When Cs2KNaOAt2 in Immm, orthorhombic is calculated with DFT (r2SCAN) (remark: doubtful), the orientationally averaged effective hole mass (harmonic average) is 3.093 m_e.

We ran TASK on InSbGeTe4 in R3m, rhombohedral and found that its orientationally averaged effective hole mass (harmonic average) is 0.800 m_e.

We ran DFT (r2SCAN) on Cs2KZrOBr5 in I4mm, tetragonal (remark: doubtful) and found that its orientationally averaged effective hole mass (harmonic average) is 1.377 m_e.

When InAl3P2Sb2 in C2, monoclinic is calculated with SG4, the orientationally averaged effective hole mass (harmonic average) is 0.239 m_e.

When Cu4Hg2SiGeS8 in Pm, monoclinic is calculated with PBEsol+U, the orientationally averaged effective hole mass (harmonic average) is 0.390 m_e.

When TlBr2I in C2/m, monoclinic is calculated with rVV10, the orientationally averaged effective hole mass (harmonic average) is 1.161 m_e, the VRH shear modulus G is 5.41 GPa, the aggregate Young's modulus Y (VRH) is 14.50 GPa, the Poisson's ratio from the Hill-averaged bulk and shear moduli is 0.339 and the polycrystalline longitudinal sound velocity is 1.988 km/s.

We ran DFT (LDA) on Ag2PbSnCl6 in R3 (remark: doubtful) and found that its orientationally averaged effective hole mass (harmonic average) is 1.519 m_e.

When MgBe2Zn2Te5 in R3m is calculated with DFT (r2SCAN), the orientationally averaged effective hole mass (harmonic average) is 0.317 m_e.

When LuNbO4 in P4/nbm, tetragonal is calculated with r²SCAN+D3(BJ)-ATM (remark: doubtful), the orientationally averaged effective hole mass (harmonic average) is 6.265 m_e.

When Sn2HfS2Se4 in P3m1 is calculated with r²SCAN+D3(BJ) (remark: doubtful: two programs disagree under rVV10), the orientationally averaged effective hole mass (harmonic average) is 0.609 m_e.

We ran hybrid DFT (HSE06) on AgCuCdSnS4 in I-4, tetragonal and found that its orientationally averaged effective hole mass (harmonic average) is 0.375 m_e.

When CaMgSe2 in R-3m, rhombohedral is calculated with PBEsol+D3(BJ), the orientationally averaged effective hole mass (harmonic average) is 0.377 m_e.

We ran DFT (r2SCAN) on CsKLuInCl6 in R3, rhombohedral (remark: doubtful) and found that its orientationally averaged effective hole mass (harmonic average) is 1.069 m_e.

When AgTlSnF6 in P312, trigonal is calculated with DFT-PBEsol (remark: doubtful), the orientationally averaged effective hole mass (harmonic average) is 8.347 m_e.

We ran OFR2 on Na2TeSOF4 in Cm and found that its orientationally averaged effective hole mass (harmonic average) is 3.024 m_e.

We ran DFT-PBEsol on ZnAlPSe in R3m, rhombohedral and found that its orientationally averaged effective hole mass (harmonic average) is 0.296 m_e, its VRH shear modulus G is 37.37 GPa, its aggregate Young's modulus Y (VRH) is 96.27 GPa, its elastic stiffness c11 is 133.4 GPa and its elastic stiffness c12 is 50.79 GPa.

We ran AM05 on Rh4Bi4SeS3 in R3 and found that its orientationally averaged effective hole mass (harmonic average) is 0.358 m_e.

When Mg2CdZnTe4 in P-4m2, tetragonal is calculated with LDA+U, the orientationally averaged effective hole mass (harmonic average) is 0.288 m_e, the VRH shear modulus G is 15.08 GPa, the aggregate Young's modulus Y (VRH) is 40.58 GPa, the elastic stiffness c11 is 69.01 GPa and the elastic stiffness c12 is 24.85 GPa.

When CdGaSbSe in R3m is calculated with DFT (r2SCAN), the orientationally averaged effective hole mass (harmonic average) is 0.097 m_e.

We ran DFT (LDA) on BaCa2O3 in Immm and found that its orientationally averaged effective hole mass (harmonic average) is 0.859 m_e.

We ran SG4 on Cs2ThPbSeS3 in Pm, monoclinic (remark: doubtful) and found that its orientationally averaged effective hole mass (harmonic average) is 0.541 m_e.

We ran DFT (r2SCAN) on CaIn2PbIBr5 in P1, triclinic (remark: doubtful) and found that its orientationally averaged effective hole mass (harmonic average) is 2.770 m_e.

When AgZn2AlO4 in I-42m, tetragonal is calculated with DFT (r2SCAN), the orientationally averaged effective hole mass (harmonic average) is 2.218 m_e.

We ran DFT-PBEsol on Cs2Ge2O3 in R-3m, rhombohedral and found that its orientationally averaged effective hole mass (harmonic average) is 0.233 m_e, its VRH shear modulus G is 21.12 GPa, its aggregate Young's modulus Y (VRH) is 50.81 GPa, its elastic stiffness c11 is 102.5 GPa and its elastic stiffness c12 is 25.85 GPa.